Q: What does r2SCAN + T-matrix and Boltzmann transport give for Ni_{Al} in wurtzite aluminum nitride (orientation-averaged, defect charge -1, spin moment 2 μB, concentration 1·10²⁰ cm⁻³, neglecting scattering by free electrons and holes) (remark: this method missed its lab check on dopants that give free carriers; the defect's scattering is probably a little low; leaves out scattering by the defect's spin or reorientation)?
A: The lattice thermal conductivity at 200 K is 185 W/(m K), the lattice thermal conductivity at 400 K is 106 W/(m K) and the lattice thermal conductivity at 600 K is 76.5 W/(m K).